- BiAu4Ag8 (space group Pmm2, No. 25): DFT-r2SCAN formation energy per atom 0.02 eV per atom